Computed values

Within HSE06 hybrid DFT, Br on O's site in monoclinic HfO2 (P21/c) (in its lowest form at each charge) (remark: not checked against measurements) is found to have a P$_{min}$ (q = +3, E$_{F}$ at VBM), lowest principal value of the elastic dipole tensor P$_{ij}$ (P > 0 for expansion) of 13.2 eV, a middle eigenvalue of the elastic dipole tensor, charge state +3, E$_{F}$ at the valence band maximum (positive for lattice expansion) of 15.8 eV and a maximum eigenvalue of the elastic dipole tensor P$_{ij}$ for q = +3 and E$_{F}$ = E$_{VBM}$ (positive = expansive) of 23.9 eV.
O on C's site next to interstitial H in 3C-SiC (F-43m) (in its lowest form at each charge) was studied in HSE06 hybrid DFT (remark: the pair may not be bound; not checked against measurements), where its P$_{min}$ (q = +3, E$_{F}$ at VBM), lowest principal value of the elastic dipole tensor P$_{ij}$ (P > 0 for expansion) equals -3.1 eV, its middle eigenvalue of the elastic dipole tensor, charge state +3, E$_{F}$ at the valence band maximum (positive for lattice expansion) equals 3.1 eV and its maximum eigenvalue of the elastic dipole tensor P$_{ij}$ for q = +3 and E$_{F}$ = E$_{VBM}$ (positive = expansive) equals 4.8 eV.